First-principles data

low quartz (silicon(IV) oxide), gallium–hydrogen defect pair (Ga_Si–H_i), spin magnetic moments of 1 and 0 μB in charge states -1 and -2, respectively, metastable in charge state -2
functional: HSE06
remark: it has rearranged away from the named sites; one charge is never the lowest (negative U); the pair isn't bound at some charges; such energies were too low in their lab check
vertical photoionisation energy for electron release from charge state -2: 3.50 eV
vertical emission energy for recombination of a valence band hole with the defect in charge state -2: 4.32 eV

cubic scandium(III) nitride
functional: optB88-vdW//rev-vdW-DF2
remark: not checked against measurements
harmonic ΔG of formation from Sc(s) + N2(g) at 200 °C and 1 bar N2: -1.928 eV per atom
harmonic ΔG of formation from Sc(s) + N2(g) at 300 °C and 1 bar N2: -1.878 eV per atom
harmonic ΔG of formation from Sc(s) + N2(g) at 400 °C and 1 bar N2: -1.829 eV per atom

reaction of MoO2Cl2 with Si2Cl6 to form MoO2(SiCl3)Cl and SiCl4 in the gas phase
functional: ωB97M-V//ωB97X-D3(BJ)
remark: not checked against measurements
enthalpy barrier at 298 K with respect to the free reactants on the singlet potential energy surface: 223.3 kJ mol⁻¹

wz-GaN with a cation-site Gd concentration of 33.3%, unstressed single-domain crystal, disorder represented by a single Ga32Gd16N48 quasirandom cell
functional: LDA
remark: not checked against measurements
elastic constant C11: 229 GPa
elastic constant C12: 126 GPa
elastic constant C13: 121 GPa
elastic constant C33: 224 GPa
elastic constant C44: 57 GPa

single gas-phase pair of neutral F and Ir atoms, lowest electronic state found, interaction energy divided by the bare nuclear Coulomb repulsion
functional: scalar-relativistic r2SCAN
remark: not checked against measurements
screening function χ at an internuclear separation of 0.2 Å: 0.216
screening function χ at an internuclear separation of 0.25 Å: 0.166
screening function χ at an internuclear separation of 0.3 Å: 0.128
screening function χ at an internuclear separation of 0.35 Å: 0.0998
screening function χ at an internuclear separation of 0.4 Å: 0.0790
screening function χ at an internuclear separation of 0.45 Å: 0.0634

gas-phase reaction P(OEt)3 + NH3 → P(NH2)(OEt)2 + EtOH
functional: ωB97M(2)//PBE0-D3(BJ)
remark: not checked against measurements
ΔrH(298 K): 40.5 kJ mol⁻¹

cubic Ir (iridium) in Fm-3m, #225, B step edge (close-packed, triangular microfacet) on the (111) face, stepped (553) face without reconstruction, monolayer steps, 10.2 Å terrace width, 7-coordinate Ir atom counting bonds up to 3.25 Å
functional: PBEsol
atomic shift from the bulk-truncated position perpendicular to the vicinal plane (positive toward the vacuum): -0.14 Å
mean bond strain with respect to the bulk crystal: -2.3 %
centre of the occupied d band (εd − EF): -2.92 eV

LaAlO3 in non-crystalline form, reaction La-O + NH3 → La-NH2 + H-O of one molecule with one La-O bond, at one 2.37 Å bond picked for a low product, with the attacked La bonded to 6 O, and the leaving O to 4 La at angles of 96°, 115° and 138° to the bond
functional: rev-vdW-DF2 on r2SCAN+rVV10 geometries
remark: not checked against measurements; a learned potential made the glass; other bonds change too; the search is unsure in glasses with a metal
reactant complex energy with respect to the isolated molecule and the empty glass: -0.72 eV

m-hafnium(IV) oxide, interstitial silver (Ag_i), minimum-energy configuration at every charge state
functional: HSE06
remark: the supercell may bias an open shell's anisotropy; not checked against measurements
change in formation energy per unit tensile biaxial strain in the (001) plane for charge state +2 with the Fermi level at the valence band maximum: -174 meV/%
strain derivative of the defect formation energy under uniaxial tension along [100], charge state +2, Fermi level at the VBM: -43 meV/%

Ti(N(CH3)2)N adsorbed on N/Ti-terminated TiN(100)
functional: rev-vdW-DF2
remark: this method missed its lab check
E_form using solid Ti and CH4, NH3 and H2 gases as references: 1.00 eV

the gas-phase reaction Ru(EtCp)Et(CO)2 → Ru(EtCp)H(CO)2 + C2H4
functional: ωB97M-V//PBE0-D3(BJ) in PySCF
remark: not checked against measurements
Δ‡H at 298 K (one step): 196.6 kJ mol⁻¹

amorphous oxide with a metal composition of In:Ga:Zn = 1:3:2, Ga atom (neighbours O at 1.84, 1.85, 1.85 and 1.87 Å; nearest metal Ga at 2.96 Å), no defects, quench #7
functional: LAK ΔSCF on r2SCAN geometries
remark: not checked against measurements; a learned potential made the glass
gallium 2p core-level binding energy minus its mean value in the film without defects: 0.14 eV

wz-GaN with a cation-site La concentration of 8.33%, (0001) film, biaxial strain ε = +1%, one Ga44La4N48 quasirandom cell, no domain walls
functional: r2SCAN+rVV10
remark: not checked against measurements
elastic constant C11: 291 GPa
elastic constant C12: 119 GPa
elastic constant C13: 99 GPa
elastic constant C33: 324 GPa
elastic constant C44: 82 GPa

OH-terminated amorphous TiO2 (4.1 OH nm⁻²), acetic acid adsorbed, surface cell area 1.46 nm²
functional: r2SCAN+rVV10
remark: one patch of a glass that a learned potential made
supercell dipole moment change due to adsorption, positive when the positive end points to the vacuum: 0.27 e Å
zero-point energy correction to the adsorption energy: 0.06 eV
ΔS_ads (harmonic, 250 °C, 1 bar): -188 J/(mol K)

Mo(110) (clean surface), reaction [C4H7O]* + Mo(PhEt)2 → [C4H7O]Mo(PhEt)* + PhEt (Mo(PhEt)2 = bis(ethylbenzene)molybdenum) at a full inhibitor layer of butanal (bound by butanal → C4H7O* + ½ H2; 5.9 per nm²), surface cell area 1.54 nm²
functional: r2SCAN+rVV10
remark: not checked against measurements; a higher saddle may lie on the way; from a constrained structure, not a true saddle; the true top may be higher
transition-state energy referenced to the reactants at infinite separation: 2.89 eV
transition-state energy relative to the adsorbed state: 3.56 eV

initially bare Ge(100), with buckled dimers (p(2×2)), after adsorbing 6.3 N per nm², 1.28 nm² cell
functional: r2SCAN+rVV10
remark: a rebuilt layer, which a real surface needn't reach
Q_Bader (mean, before modification) of surface Ge that ends up bonded to 2 added N: 0.00 e
mean net atomic charge (Bader) after modification, surface Ge with 2 added N neighbors: 1.02 e
mean d(Ge–Ge) of intact back bonds, pre-modification, surface Ge receiving 2 added N: 2.498 Å
post-modification average Ge–Ge back-bond distance (unbroken bonds) at surface Ge sites with 2 added N: 2.486 Å

amorphous InGaZnO4 with a surface OH density of 6.9 nm⁻², N atom (bonded to 2 C and Si, and to Ga of the surface) of intact adsorbed SiH3(NMe2), adsorbate coverage of 0.86 per nm²
functional: HSE06 ΔSCF on r2SCAN+rVV10 geometries
remark: not checked against measurements; one small patch, and a learned potential made the glass; the surface is metastable, as it has a lower form; partly dissociated, with a bond stretched by over 18%
core-level N 1s binding-energy shift (relative to N bonded to 2 C and Si in gaseous SiH3(NMe2)): -0.65 eV

the gas-phase dissociative ionization e⁻ + SiCl3(SH) → SiCl2(SH) + Cl⁺ + 2 e⁻
functional: ωB97M-V//ωB97X-D3(BJ)
remark: not checked against measurements
thermochemical threshold Eth(0 K): 17.68 eV

cubic Rh (elemental rhodium) in Fm-3m, #225, Te_Rh at the ISF on the (111) plane
functional: RPBE on r2SCAN geometries
remark: not checked against measurements
ΔE_seg (site adjacent to the fault plane, nearest position, negative = segregation favored): -0.087 eV

surface dissociation step SiH3CH3* + * → SiH2CH3* + H* on Ni/Si-terminated NiSi(111)
functional: harmonic transition-state theory on RPBE//rev-vdW-DF2
remark: the reactant is unbound in this method, so this means little
log₁₀ of the forward rate constant kf (s⁻¹) at 200 °C: 8.3
log₁₀ of the forward rate constant kf (s⁻¹) at 300 °C: 8.9
log₁₀ of the forward rate constant kf (s⁻¹) at 400 °C: 9.3

hexagonal Ru (elemental ruthenium) in P6_3/mmc, #194, Ir substituting for Ru at the (10-11) coherent twin boundary
functional: r2SCAN
Bader charge of Ir at the tighter fault-plane site: -0.43 e
distance from Ir to its nearest atom, on the tighter site in the fault plane: 2.549 Å
Q_Bader(Ir), far from the fault: -0.43 e
Ir nearest-neighbour distance far from the fault plane: 2.653 Å
defect relaxation volume away from the fault, in the bulk-like region: 0.7 Å^3

a single Pt adatom on Pt(110)
functional: transition-state theory on RPBE with PBEsol's prefactor
remark: the same calculation in r2SCAN+rVV10 missed its lab check on barriers
jump rate per path in the next-easiest direction after the easiest at 25 °C: 1.2e-11 s⁻¹
jump rate per path in the next-easiest direction after the easiest at 100 °C: 5.6e-07 s⁻¹
jump rate per path in the next-easiest direction after the easiest at 250 °C: 0.12 s⁻¹
jump rate per path in the next-easiest direction after the easiest at 400 °C: 110 s⁻¹

amorphous oxide with a metal composition of In:Ga:Zn = 2:3:1, Ga atom (bonded to 4 O; to 5 O without the defect; 2.25 Å from the defect) at an O vacancy (charge 0; the missing O was bonded to 1 In and 3 Ga; nearest metals In at 1.8 Å, Ga at 2.0 Å, Ga at 2.3 Å, Ga at 2.3 Å and Zn at 3.5 Å)
functional: HSE06 on r2SCAN geometries
remark: such values missed their lab check; a learned potential made the glass
C_Q(⁷¹Ga): -14.8 MHz

SiI3CH3 adsorbed on Mo/Si-terminated tetragonal MoSi2(110)
functional: rev-vdW-DF2
remark: this method missed its lab check on binding energies
free energy of adsorption with harmonic vibrational contributions at 200 °C and 10 Pa: -1.52 eV
free energy of adsorption with harmonic vibrational contributions at 300 °C and 10 Pa: -1.24 eV
free energy of adsorption with harmonic vibrational contributions at 400 °C and 10 Pa: -0.97 eV